GGA-PBEsol run on Ge3Si2C(11-20) slab (P3m1, No. 156), 3.7 Å thin film finished: calculated band gap = 0.45 eV